Simulation summary

| crystal | symmetry | system | theory | remark | result |
|---|---|---|---|---|---|
| BaY2F8 (BYF) | C2/m, #12 | - | r²SCAN | - | rms displacement at 298 K (F, a) 0.112 Å; rms displacement at 298 K (F, b) 0.097 Å; rms displacement at 298 K (F, c) 0.110 Å |
| Ag2CdSiSe4 | I-42m, #121 | p-type conduction | r2SCAN with spin–orbit coupling | The undoped crystal's own electrons and holes change the coefficient by 10 μV/K or more up to 10¹⁹ per cm³ at 900 K, and the second set's often at heavier doping and lower temperature too. Those values hang on the gap, and on giving electrons and holes the same relaxation time. r2SCAN usually makes a gap too narrow. HSE06 gives these bands a gap of 1.40 eV | highest power factor over relaxation time (300 K) 12 ×10¹⁰ W/(m K² s); highest power factor over relaxation time (600 K) 31 ×10¹⁰ W/(m K² s); highest power factor over relaxation time (900 K) 46 ×10¹⁰ W/(m K² s) |
| double perovskite YNMO | - | T/K = 300 | r2SCAN+U | - | lattice thermal conductivity 7.5 W/(m K); isotopically pure lattice thermal conductivity 7.5 W/(m K); lattice thermal conductivity in 100 nm grains 4.8 W/(m K); lattice thermal diffusivity 2.5 mm²/s; isochoric heat capacity 2.95 MJ/(m³ K); heat capacity weighted anharmonic linewidth percent of frequency 1.6 |
| BaYSi4N7 | P63mc, #186 | - | r²SCAN | - | elastic constant (C11) 335 GPa; elastic constant (C12) 109 GPa; elastic constant (C13) 98.0 GPa; elastic constant (C33) 364 GPa; elastic constant (C44) 114 GPa |